Simulation summary

According to r²SCAN+rVV10, TaFe2B2 (I4/mmm) has an energy of formation of -0.5 eV/atom.

At the G0W0 from r²SCAN, before the exciton level, triclinic Na6MgZr3Si2O24P4 (P1) shows a theoretical band gap by G0W0, before the exciton of 7.74 eV.